DFT results

5-atom Ti cluster on TiN(111) capped by 1 ML O occupying the N sites of the following layer, most stable 3D or vertical isomer by r2SCAN+rVV10 (remark: an idealized termination) → shortest intracluster Ti–Ti distance 2.47 Å, d_min to surface O 1.90 Å, Bader net charge on the supported cluster (positive = electron-deficient) 4.62 e, μ_spin(cluster), Hirshfeld 4.1 Bohr magnetons, adhesion energy relative to the free cluster frozen in its supported geometry (positive = bound) 14.21 eV
Si, Mn interstitial, N↑ − N↓ equivalent to 5 μB at q = +2 and 4 μB at q = +1 by DD-r2SCAN (remark: from an extrapolated curve; such barriers missed their lab check, and real ones can be far lower) → E_b,n (classical, CC diagram, q = +2 before capture) 1.81 eV
structurally distorted (100)-oriented cubic TaN with a bare surface, O atom (bonded to C, and to Ta of the surface) of intact adsorbed HCOOH, adsorbate coverage of 0.65 per nm² by r2SCAN on r2SCAN+rVV10 geometries (remark: the thin slab distorts; the surface is metastable, as it has a lower form; at best metastable, as a reacted form is lower) → Q_Bader of O (ground state) -1.23 e, final-state partial charge on O from Bader analysis, including the charge of the core hole -0.73 e, gain in QTAIM electron population of the adsorbate due to the core hole (exaggerates the charge transfer) 0.53
a-HfO2 (6.7 OH/nm²), reaction [C6H6N]* + MoCl5 → Cl* + [C6H6N]MoCl4 at a full inhibitor layer of aniline (bound by aniline + OH* → C6H6N* + H2O; 4.2 per nm²), less one molecule per cell,, 1.19 nm² periodic slab, gas held at 10 Pa by transition-state theory on optB88-vdW//r2SCAN+rVV10 (remark: not checked against measurements; in the adsorbed product the ligand only bridges to the surface; one patch of a glass that a learned potential made; with estimated vibrations) → base-10 logarithm of the per-site net rate in s⁻¹ at 250 °C, assuming no competing reactions 4.1, base-10 logarithm of the per-site net rate in s⁻¹ at 400 °C, assuming no competing reactions 3.8, base-10 logarithm of the per-site net rate in s⁻¹ at 550 °C, assuming no competing reactions 3.1
polar Pca2₁ Hf0.5Zr0.5O2 containing Al on 6.25% of cation sites together with compensating O-site vacancies on 1.56% of O sites, uniform cation-plane-crossing switching path through Pbcm (oxygen crosses), (001) film, ε_biax = -1%, one quasirandom Hf15Zr15Al2O63 cell by r2SCAN+rVV10 → cell volume per cation at the saddle point 32.25 Å^3, calculated band gap (at the transition state) 3.75 eV
AlN, Ce-for-Al substitution, defect charge +1, concentration 1e20 cm⁻³, carrier-phonon scattering not included by r2SCAN + T-matrix and Boltzmann transport (remark: this method missed its lab check on dopants that give free carriers) → average phonon-defect scattering rate at 2 THz due to the mass difference only 3.1 ns⁻¹, average phonon-defect scattering rate at 3 THz due to the mass difference only 33 ns⁻¹, average phonon-defect scattering rate at 4 THz due to the mass difference only 340 ns⁻¹, average phonon-defect scattering rate at 6 THz due to the mass difference only 120 ns⁻¹, average phonon-defect scattering rate at 8 THz due to the mass difference only 58 ns⁻¹, average phonon-defect scattering rate at 12 THz due to the mass difference only 72 ns⁻¹
gas-phase reaction e + P(NCO)3 → NCO⁺ + P(NCO)2 + 2e by B2GP-PLYP-D3(BJ)//ωB97X-D3(BJ) (remark: not checked against measurements) → thermodynamic threshold (T = 0 K) 15.42 eV
freestanding (100)-oriented monoclinic ZrO2 (P21/c) thin film with a thickness of 6 cation layers, NH-for-O exchange at a coverage of 2 per 28 Å² on each surface by one-shot HSE06 on r2SCAN+rVV10 orbitals and geometries (remark: not checked against measurements) → γ_surf (mean of both faces, relative to the crystal and free NH3 and H2O at 0 K) 2.58 J/m2, total energy referenced to the monoclinic (P21/c) bulk crystal and isolated NH3 and H2O at T = 0 K 742.8 meV per cation, energy of reaction of the bare film with NH3 to release H2O, per O replaced by NH (exothermic if negative) 0.823 eV
gaseous W(CO)2(NH3)⁻, doublet, anion of: amminedicarbonyltungsten by ωB97X-D3(BJ) → zero-point vibrational energy 1.488 eV
K + K system (two neutral atoms in free space), lowest state found, classical two-body scattering using the repulsive portion of V(R), COM collision energy by scalar-relativistic r2SCAN (remark: not checked against measurements) → momentum-transport cross section for collisions at 100 eV 3.83 Å², momentum-transport cross section for collisions at 300 eV 2.07 Å², momentum-transport cross section for collisions at 1000 eV 0.938 Å², momentum-transport cross section for collisions at 3000 eV 0.406 Å²
3-layer stack of WSi2N4 in AbBcBbA CaAbAaC AcCbCcA stacking, stacking listed bottom to top, anions in uppercase by r2SCAN+rVV10 (remark: not checked against measurements) → layer-layer binding energy per vdW interface 28.86 meV/Å^2, Δφ (electrostatic potential in vacuum, above minus below) -134.1 mV, 2D electric polarization along the upward surface normal -1.187 pC/m
H3O⁺-mediated Ga–As bond hydrolysis in Ga(OH)2(H2O)–AsH2 (GaAs cluster model) in aqueous solution, 6 additional explicit water molecules, 1 M etchant, hydrolysis by ωB97M-V/SMD//B3LYP-D4 (remark: this method missed its lab check; the metal has fewer neighbors than in many solids, so may react far more easily than its film; the metal may hold too few waters; ωB97M-V's barriers on metals are below measured ones) → gas-phase electronic contribution to ΔG‡ at 25 °C 130.3 kJ mol⁻¹, continuum solvation contribution to ΔG‡ at 25 °C -43.5 kJ mol⁻¹, ZPE contribution to ΔG‡ at 25 °C -10.4 kJ mol⁻¹, thermal contribution to the activation enthalpy (excluding zero-point energy) at 25 °C -4.1 kJ mol⁻¹, −TΔS‡ at 25 °C 8.8 kJ mol⁻¹